Hg3Te2Cl2 (I213, no. 199), (100) facet by r²SCAN+rVV10 => E_surf 0.42 J/m^2
orthorhombic CaCl2 (Pnnm), (010) surface by DFT (r2SCAN) => E_surf 0.32 J/m^2
xenotime yttrium(III) phosphate (I41/amd, no. 141), (310) facet by DFT (r2SCAN) => E_surf 0.94 J/m^2
Sc5Te4 (I4/m), (120) surface by DFT (r2SCAN) => E_surf 0.45 J/m^2
Fe5Pt3 (Cmmm), (201) surface by DFT (r2SCAN) => E_surf 2.18 J/m^2
In2CdGeN4 (I-42m, no. 121), (103) facet by r²SCAN+rVV10 => E_surf 1.77 J/m^2
cristobalite-type boron orthophosphate, (100) facet by DFT (r2SCAN) => E_surf 0.81 J/m^2
Co17Hf2 (R-3m, no. 166), (12-32) facet by DFT (r2SCAN) => E_surf 2.48 J/m^2
Li5PS (P63/mmc, no. 194), (0001) facet by DFT (r2SCAN) => E_surf 0.43 J/m^2
PbSc3N2 (P63/mmc), (0001) surface by r²SCAN+rVV10 => E_surf 1.88 J/m^2
V3PaO6 (R3, no. 146), (11-23) facet by r²SCAN+rVV10 (remark: may be polar) => E_surf 1.75 J/m^2
Li2B2O4(OH)4 (P21/c), (011) surface by r²SCAN+rVV10 => E_surf 0.43 J/m^2
CaAl2O4 (calcium monoaluminate) (P21/m, no. 11), (001) facet by r²SCAN+rVV10 => E_surf 1.46 J/m^2
NiTc (P4/mmm, no. 123), (101) facet by DFT (r2SCAN) => E_surf 2.40 J/m^2
ScRbS2 (R-3m, no. 166), (10-11) facet by DFT (r2SCAN) => E_surf 0.46 J/m^2
B20 manganese monogermanide, (201) facet by DFT (r2SCAN) => E_surf 1.04 J/m^2
HgAg2SiSeS3 (Cm, no. 8), (110) facet by DFT (r2SCAN) => E_surf 0.30 J/m^2
CaBe2Ge2-type Pt2BaAs2, (201) facet by DFT (r2SCAN) => E_surf 0.62 J/m^2
MgBe2Se3 (Cc), (101) surface by DFT (r2SCAN) => E_surf 0.48 J/m^2
TiHf7O16 (P1, no. 1), (01-1) facet by DFT (r2SCAN) (remark: may be polar) => E_surf 1.46 J/m^2
La2BaO4 (Fd-3m, no. 227), (100) facet, another cut by DFT (r2SCAN) (remark: may be polar) => E_surf 1.04 J/m^2
Heusler AlTiFe2, (210) facet by DFT (r2SCAN) => E_surf 2.25 J/m^2
SnCdAg2Te3S (P1, no. 1), (01-1) facet by DFT (r2SCAN) => E_surf 0.28 J/m^2
Ba3Sb2P (P-62m, no. 189), (21-32) facet by DFT (r2SCAN) (remark: may be polar) => E_surf 0.59 J/m^2
YScB2O6 (R-3, no. 148), (01-12) facet by DFT (r2SCAN) => E_surf 1.00 J/m^2
In2TeS2 (R3m, no. 160), (0001) facet by r²SCAN+rVV10 (remark: may be polar) => E_surf 0.25 J/m^2
Ti2ZnGa3 (Cmmm), (131) surface by DFT (r2SCAN) => E_surf 1.46 J/m^2
Mg3Rb2H8 (R-3m, no. 166), (0001) facet by DFT (r2SCAN) => E_surf 0.23 J/m^2
Fe2NaK3O8 (P-3m1, no. 164), (01-12) facet by DFT (r2SCAN) => E_surf 0.38 J/m^2
Cd5TeSe4 (I-4, no. 82), (120) facet by DFT (r2SCAN) => E_surf 0.34 J/m^2
beta-diboron trioxide (Cmc21, no. 36), (310) facet by DFT (r2SCAN) => E_surf 0.82 J/m^2 [measured: B2O3 (phase not stated): mean surface energy 0.096 J/m² (solid)]
HfZr2Rh3 (P-3m1), (10-12) surface by DFT (r2SCAN) => E_surf 1.48 J/m^2